Calculated properties

Within PBEsol, W diffusion along the (10-12)[1-210] symmetric tilt grain boundary in hcp Ru (remark: the same calculation in r2SCAN missed its lab check) is found to have an E$_{m}$(W_Ru–V_Ru) along [1-210] of 2.41 eV and an E$_{m}$(W_Ru–V_Ru) along [10-1-1] of 2.75 eV.